Simulation summary

Q: What does DD-PBE0 on HSE06 geometries give for a Pd substitutional in Si (charge -1, spin 1/2, about C1 symmetry, nucleus: Si with 4 Si at 2.34 to 2.36 Å, 3.85 Å from the atom with the most spin) (remark: not the lowest state that a search found; the ground state is unsure; rough, as it's sensitive to the k-mesh; the isotropic part lacks core polarization)?
A: The isotropic hyperfine constant a(²⁹Si) is -24.1 MHz and the anisotropic part b of the silicon-29 hyperfine interaction (where A∥ = a + 2b) is -3.22 MHz.